## ordered AlAs0.5Sb0.5 [Pmm2]
LAK results
m_e*: 0.31 m_e

## Al2GeO5 [Cmcm]
PBEsol results
m_e*: 0.43 m_e

## CdMgGe2P4 [I-4]
LMBJ results
remark: doubtful
m_e*: 0.30 m_e

## Pt2Ti2GeSi [R3m]
LDA results
m_e*: 0.52 m_e

## WTiCdO6 [P312]
mTASK results
m_e*: 1.48 m_e

## AlIn2Sc4N7 [R3m]
r2SCAN results
m_e*: 0.51 m_e

## ZnHg2MgTe4 [Pmm2]
HSE06 results
m_e*: 0.08 m_e

## CdBa2H6 [P-3m1]
WC results
m_e*: 0.36 m_e